Simulation summary

| Formula | Symmetry | Case | Theory | Remark | Result |
|---|---|---|---|---|---|
| Ia-3 phase of In2O3 in which thallium substitutes for 6.25% of the indium atoms (1.9×10²¹ dopants per cm³) | - | ordered array of neutral impurities, 6 nearest-neighbor O, pure host's r2SCAN lattice, local symmetry 2, spin-orbit coupling neglected | LAK on r²SCAN geometries | not checked against measurements; another form is close in energy, and other methods may prefer it | VBM energy of the doped crystal relative to the pristine VBM, after alignment at the host cores 0.010 eV; retained spectral weight at the valence band maximum (VBM) 98 %; Tl character of the VBM 1.2 %; shift of the conduction band minimum on doping, referenced to the host atomic cores -0.149 eV; conduction-band-edge spectral weight after doping 98 %; Tl character of the CBM 8.0 % |
| ZrIn3 | I4/mmm, tetragonal | r2SCAN-relaxed structure | LAK + Boltzmann transport with a constant mean free path | not checked against measurements | transverse ordinary magnetoresistance Δρ/ρ0 (three-axis mean, B × mean free path = 100 T·nm) 1.4 %; transverse ordinary magnetoresistance Δρ/ρ0 (three-axis mean, B × mean free path = 1000 T·nm) 45 %; longitudinal Lorentz-force magnetoresistance Δρ/ρ0 (three-axis mean, B × mean free path = 100 T nm) 0.96 %; longitudinal Lorentz-force magnetoresistance Δρ/ρ0 (three-axis mean, B × mean free path = 1000 T nm) 27 % |
| interstitial O in amorphous InGaZnO4 (cooled at 3 K/ps) | - | at a site where it rests at charge 0 as a peroxide ion, with O bonded to Zn at 1.97 Å, Ga at 2.11 Å, In at 2.29 Å, and O bonded to Zn at 2.08 Å, Zn at 2.14 Å, Fermi level at the conduction band minimum, against ½O2 | HISS | a learned potential made the glass; not checked against measurements, and a related check on crystals missed; one site in one model; includes a lasting rearrangement of the glass | defect formation energy, q = 0 1.18 eV |
| amorphous Ta2O5 with 4.7 OH per nm² | - | tricarbonyl(trimethylenemethane)ruthenium adsorbed on a full inhibitor layer of ethanol (bound by EtOH + OH* → C2H5O* + H2O; 4.7 per nm²), less one molecule per cell,, 1.27 nm² cell, gas at 10 Pa | transition-state theory on r²SCAN+rVV10 | not checked against measurements; one patch of a glass that a learned potential made; the slab has a lower form; with estimated vibrations | log10(equilibrium coverage) of the molecularly adsorbed species at 250 °C, as a fraction of sites and with reactions neglected -8.2 |
| AlN(0001) with 0.75 ML OH and 0.25 ML H2O on the top-layer Al atoms | - | band of the O-H stretch of OH bonded to Al (2 modes per cell), lateral cell size 1.0 nm² | rev-vdW-DF2 | not checked against measurements; the slab has an unscreened polarization field | infrared intensity per cell for polarization perpendicular to the surface 16 km/mol |
| wurtzite Al0.67Sc0.33N with Si on 6.25% of the cation sites and compensating vacancies on 2.08% of the cation sites | - | stress-free, one quasi-random Al28Sc16Si3N48 cell | r²SCAN+rVV10 | - | mass per unit volume 3.372 g/cm³; effective polar phonon frequency perpendicular to c 601 1/cm; effective polar phonon frequency for E ∥ c 488 1/cm |
| ε-Cu15Si4 | - | - | RPBE//rev-vdW-DF2 | - | harmonic formation enthalpy at 298 K -0.066 eV per atom |
| non-crystalline In–Ga–Zn oxide with [In]:[Ga]:[Zn] = 10:1:1 | - | O atom (bonded to 1 In, 1 Ga and 1 Zn; 3.46 Å from the defect) at interstitial H (charge -1; as H on metal; nearest metals In at 2.0 Å, In at 2.0 Å, In at 2.5 Å, In at 3.0 Å and Zn at 3.1 Å) | r2SCAN | such values missed their lab check; a learned potential made the glass; usually not the lowest form at this charge | ¹⁷O quadrupolar coupling constant C_Q 5.58 MHz; quadrupolar asymmetry 0.26 |
| gas-phase dissociative electron attachment e⁻ + SnMe3F → SnMe3 + F⁻ | - | - | ωB97M-V//ωB97X-D3(BJ) | not checked against measurements | thermochemical onset at 0 K 2.00 eV |
| Al2O3 | R-3c, rhombohedral | corundum lattice, balanced biaxial tensile strain parallel to (11-20), unconstrained out of plane | RPBE | - | mean in-plane true stress σ∥ (biaxial ε = 0.8%) 3.61 GPa; mean in-plane true stress σ∥ (biaxial ε = 2%) 8.55 GPa; mean in-plane true stress σ∥ (biaxial ε = 4%) 15.5 GPa; mean in-plane true stress σ∥ (biaxial ε = 6%) 21.0 GPa; mean in-plane true stress σ∥ (biaxial ε = 8%) 24.8 GPa |
| atomistic model 3 of SiO2 on the basal planes of 4H-SiC | - | C atom (bonded to 1 O at 1.48 Å and 3 Si at 1.89 to 1.91 Å; 0.8 Å into the 4H-SiC from the interface at the C face (000-1) of 4H-SiC) in a stack | PBEsol ΔSCF on HSE06 geometries | atoms' shifts narrowly missed their lab check; one small model of the interface | C 1s binding energy shift relative to the average inside the 4H-SiC 1.61 eV; initial-state C 1s CLS relative to the 4H-SiC interior mean 1.37 eV; total minus initial-state C 1s core-level shift (both relative to the mean line inside the 4H-SiC) 0.24 eV |
| amorphous indium gallium oxide with an atomic In:Ga ratio of 1:1 | - | O atom (bonded to 1 In and 3 Ga; 3.30 Å from the defect) at an O vacancy (charge 0; the missing O was bonded to 3 In and 1 Ga; nearest metals Ga at 1.8 Å, In at 1.8 Å, In at 2.2 Å, In at 2.5 Å and Ga at 3.3 Å) | r2SCAN | such values missed their lab check; a learned potential made the glass | ¹⁷O quadrupolar coupling constant C_Q -3.20 MHz; quadrupolar asymmetry 0.81 |
| a-In2O3 | - | O atom (bonded to 3 In; 3.67 Å from the defect) at an O vacancy holding one H (charge +1; as H on metal; the missing O was bonded to 4 In; nearest metals In at 2.2 Å, In at 2.2 Å, In at 2.4 Å, In at 2.6 Å and In at 3.6 Å) | HSE06 on r²SCAN geometries | such values missed their lab check; a learned potential made the glass; includes a lasting rearrangement of the glass | ¹⁷O quadrupolar coupling constant C_Q 5.23 MHz |
| gaseous SiCl3(OH) | - | name: trichloro(hydroxy)silane | binary-encounter-Bethe (BEB) theory on Hartree-Fock orbitals with an ωB97M-V threshold | not checked against measurements | 100 eV total electron ionisation (EI) cross-section 12.3 Å²; 200 eV total electron ionisation (EI) cross-section 9.80 Å²; 500 eV total electron ionisation (EI) cross-section 5.74 Å²; 1000 eV total electron ionisation (EI) cross-section 3.47 Å² |
| isolated neutral Mn–I atom pair | - | lowest electronic state found, relative to the separated-atom limit | scalar-relativistic MP2 | not checked against measurements | interaction energy ΔE_int at 1.1 Å 111.7 eV; interaction energy ΔE_int at 1.2 Å 73.66 eV; interaction energy ΔE_int at 1.3 Å 49.67 eV; interaction energy ΔE_int at 1.4 Å 32.55 eV; interaction energy ΔE_int at 1.5 Å 21.04 eV; interaction energy ΔE_int at 1.6 Å 13.32 eV |
| Ge–Si bond cleavage in GeH(SiH3)2-SiH3 (a cluster model of SiGe) by HF2⁻ in aqueous solution | - | 3 extra explicit H2O, [etchant] = 1 M, direct route, no adduct | ωB97M-V/SMD//B3LYP-D4 | this method missed its lab check; ωB97M-V's barriers for Ge and SiGe are far above those from measured etch rates | gas-phase electronic energy term in the Gibbs free energy barrier ΔG‡ at 25 °C 65.9 kJ/mol; solvation part of ΔG_act (continuum model, T = 25 °C) 52.8 kJ/mol; contribution of the zero-point energy change to the free energy of activation at 25 °C -2.8 kJ/mol; thermal enthalpy contribution to the Gibbs free energy of activation at 25 °C 2.9 kJ/mol; entropic contribution (−TΔS‡) to the Gibbs free energy of activation at 25 °C 48.5 kJ/mol |
| Cu_5 on Cl-terminated Si(100)-(2×1), one Cl per dimer atom | - | most favorable stacked or standing-up configuration | r²SCAN+rVV10 | an atom lies within the surface | shortest Cu-Cu bond length in the cluster 2.29 Å; distance to the nearest surface Cl atom 2.16 Å; cluster charge by Bader (QTAIM) partitioning 0.24 e; sum of the Hirshfeld spin moments of the cluster atoms 0.0 μ_B; metal–support adhesion energy of the whole cluster, with the free cluster held in its adsorbed shape (positive if bound) 5.40 eV |
| amorphous In-Zn oxide (In:Zn = 1:2) | - | In atom (neighbours O at 2.07, 2.13, 2.14, 2.16 and 2.31 Å; nearest metal Zn at 3.04 Å; 4.37 Å from the defect) at an O vacancy (charge +1; the missing O was bonded to 3 Zn; nearest metals Zn at 1.7 Å, Zn at 1.8 Å, Zn at 2.1 Å, Zn at 2.9 Å and Zn at 3.2 Å) | HSE06 on r²SCAN geometries | not checked against measurements; a learned potential made the glass; it may ionize in a larger cell; this method's Ga and In couplings were 30 to 70% too small in two measured radicals; the isotropic part lacks core polarization; this form is never the stable one in HSE06 | isotropic hyperfine interaction with the indium-115 nucleus 76.9 MHz; principal hyperfine parameter Aii of ¹¹⁵In (smallest in magnitude) 75.8 MHz; principal value of A(¹¹⁵In) with the second-largest magnitude 76.2 MHz; principal hyperfine parameter Aii of ¹¹⁵In (largest in magnitude) 78.7 MHz |
| borophosphosilicate glass with a 3:2:14 molar ratio of boron to phosphorus to silicon (model composition Si28B6P4O75) | - | reaction Si-O + H2 → Si-H + H-O of one molecule with one Si-O bond, molecular precursor state at one 149° Si–O–Si bridge selected for a low transition state, bond to be broken 1.6 Å, 4 O on the attacked Si, 2 Si on the leaving O | r²SCAN+rVV10 | the glass is a bond-switching model | q_Bader(attacked Si) 3.26 e; partial charge (Bader) on the leaving O -1.62 e; Bader charge of the molecule-derived attacking H -0.05 e; AIM charge on the hydrogen atom being transferred 0.05 e |
| zinc-blende InSb | F-43m | Zr on In's site, with the pure elements as reservoirs | HSE06 | an unsure finite-size correction; a hybrid suits this metal reservoir poorly; not checked against measurements | midgap formation energy 0.53 eV; preferred defect charge q with the electron chemical potential at mid-gap 1 e; formation energy (charge +1, Fermi level at VBM) 0.35 eV |
| α-quartz SiO2 | - | C incorporated on the O sublattice complexed with the Cu interstitial (C_O–Cu_i), charge +1, spin 1, about C1 symmetry, nucleus: Si with 3 O at 1.60 to 1.68 Å and 1 C at 1.79 Å, 1.79 Å from the atom with the most spin | HSE06 | the ground state is unsure; the isotropic part lacks core polarization | isotropic part of the ²⁹Si hyperfine tensor 24.6 MHz; ²⁹Si anisotropic HFCC A_aniso (A∥ = A_iso + 2A_aniso) -1.12 MHz |
| Si(nPr)(OMe)3 adsorbed on TiN(111), with a full layer of NH in the places of the next N | - | non-dissociative adsorption, θ = 0.68 nm⁻² | vdW-DF2 | not checked against measurements; an idealized termination | adsorbate binding energy Eb (more negative = stronger binding) -0.69 eV |
| dissociation of adsorbed CH2CNCH into CH2CNC* and H* on Al-terminated RuAl(100) | - | - | optB88-vdW//rev-vdW-DF2 | not checked against measurements | reaction energy with each species adsorbed separately 0.80 eV |
| beta-Ga2O3 | C2/m, monoclinic | C incorporated on the O sublattice (CO), 4i Wyckoff site, 3 Ga neighbours, mean distance 1.87 Å | DD-RSH-CAM | - | nearest-neighbor C-O distance (charge state +4) 1.23 Å; off-centre displacement of the C atom at charge +4 1.60 Å; nearest-neighbor C-O distance (charge state +2) 1.24 Å; off-centre displacement of the C atom at charge +2 1.06 Å; nearest-neighbor C-O distance (charge state 0) 1.56 Å; off-centre displacement of the C atom at charge 0 0.62 Å |
| t-phase (P42/nmc) ZrO2 with Ge dopants on 6.25% of cation sites and non-charge-compensating vacancies on 3.12% of O sites | - | zero stress, one Zr30Ge2O62 special quasirandom structure (SQS) | r²SCAN+rVV10 | - | effective coordination number around Ge 3.1; average bond length lav of Ge 1.957 Å; effective coordination number around Zr 6.4; average bond length lav of Zr 2.141 Å; effective coordination number around O 3.2; average bond length lav of O 2.135 Å |
| beta-Si3N4 | P6_3/m, hexagonal | C incorporated on the Si sublattice (CSi), charge +1, spin 1/2, about Cs symmetry, nucleus: Si with 4 N at 1.72 to 1.73 Å, 1.72 Å from the atom with the most spin | PBEsol on HSE06 geometries | - | N↑ − N↓ in the atom's Voronoi cell 0.012 electrons |
| hydrolysis of the Si–H bond of the silicon cluster model SiH(SiH3)2-H in water | - | 2 additional explicit water molecules, pure water, direct pathway without an adduct | LC-ωPBE-D3(BJ)/SMD//B3LYP-D4 | this method missed its lab check | Gibbs energy change ΔG for forming the prereaction complex from the separated reactants at 25 °C 24.7 kJ/mol; Gibbs free energy of activation for Si–O bond formation, Si–H bond cleavage and 3 H transfers at 25 °C relative to the separated reactants 148.6 kJ/mol; product-complex free energy at 25 °C, referenced to the free reactants -23.4 kJ/mol |
| amorphous gallium zinc oxide with an atomic Ga:Zn ratio of 2:1 | - | Ga atom (bonded to 4 O; 3.44 Å from the defect) at an O vacancy (charge 0; the missing O was bonded to 2 Ga and 2 Zn; nearest metals Ga at 1.4 Å, Ga at 1.6 Å, Zn at 2.1 Å, Zn at 2.6 Å and Ga at 3.4 Å) | r2SCAN | not checked against measurements; a learned potential made the glass; with the core hole its sign may differ | ΔEB(Ga 1s, initial state) with respect to the pristine-film Ga average 0.12 eV; initial-state Ga 1s core-level binding energy shift relative to the same atom in the defect-free structure -0.13 eV |
| Co(acac)3 adsorbed on Al/Co-terminated CoAl(110) | - | acac: acetylacetonate | RPBE//rev-vdW-DF2 | the same calculation in rev-vdW-DF2 missed its lab check | adsorption energy ΔE_ads (exothermic negative) 1.40 eV; formation energy relative to Co(s), CH4(g), H2O(g) and H2(g) 20.55 eV |
| a stack of pseudomorphic Ge on Si0.25Ge0.75(001) | - | interface 1 | HSE06 | not checked against measurements | conduction band offset (CBM of Si0.25Ge0.75 less that of Ge) -0.05 eV |
| reaction Ru(CH2CHCHCH2)(PhEt)* → Ru(CH2CHCHCH)(PhEt)* + H* on Ru(0001) precovered with 10.1 H per nm² | - | 1.59 nm² cell, PhEt: ethylbenzene | harmonic transition-state theory on rev-vdW-DF2 | this method missed its lab check on clean surfaces' barriers; the barrier may be far too high, as the path may not begin at the reactant's lowest pose; the search may have missed a lower arrangement of the layer; may be too fast, as any rise to the separated fragments isn't counted | log₁₀ of the forward rate constant kf (s⁻¹) at 200 °C 3.8; log₁₀ of the forward rate constant kf (s⁻¹) at 300 °C 5.3; log₁₀ of the forward rate constant kf (s⁻¹) at 400 °C 6.4; log10 of the reactive uptake coefficient at 300 °C, excluding site blocking by the layer 0.0 |
| clean W(110) surface | - | surface W atom (bonded to H and 10 W, and to Cl of the adsorbate; level with the adsorbate-free surface's top heavy atom) beside reacted HfCp2Cl2 (split into C10H9ClHf (on W), H (on W) and Cl (on W)), 0.88 nm⁻² coverage | r²SCAN on r²SCAN+rVV10 geometries | other products may be lower | ground-state Bader charge of W 0.24 e; W Bader charge (core-hole state, incl. hole charge) -0.33 e |